Simulation summary

crystal, symmetry, case, method, remark, isotropic ²⁵Mg hyperfine coupling a [MHz], axial ²⁵Mg hyperfine coupling b (A∥ = a + 2b) [MHz]
MgO, Fm-3m, "P on O's site, charge 0, spin 1/2, about D3d symmetry, nucleus: Mg with 6 O at 2.09 to 2.12 Å, 3.61 Å from the atom with the most spin, mean of 2 alike", DD-PBE0 on HSE06 geometries, the isotropic part lacks core polarization, 0.48, -0.09